First-principles data

* sapphire (aluminum(III) oxide), nitrogen in an interstitial position, charge +1, spin 1, about C1 symmetry, nucleus: Al with 6 O at 1.79 to 1.99 Å, 2.4 Å from the atom with the most spin: HSE (remark: a lower, rearranged state exists; the ground state is unsure; the isotropic part lacks core polarization) principal ²⁷Al hyperfine coupling of smallest magnitude 8.75 MHz, principal ²⁷Al hyperfine coupling of second-largest magnitude 9.01 MHz, largest-magnitude principal value of the ²⁷Al hyperfine tensor 15.2 MHz
* wurtzite aluminium nitride (P63mc, No. 186), substitutional carbon on the nitrogen site, charge 0, spin 1/2, about Cs symmetry, nucleus: Al with 3 N at 1.89 Å and 1 C at 1.93 Å, 1.93 Å from the atom with the most spin: HSE (remark: the isotropic part lacks core polarization) principal ²⁷Al hyperfine coupling of smallest magnitude -21.0 MHz, principal ²⁷Al hyperfine coupling of second-largest magnitude -24.0 MHz, largest-magnitude principal value of the ²⁷Al hyperfine tensor -24.1 MHz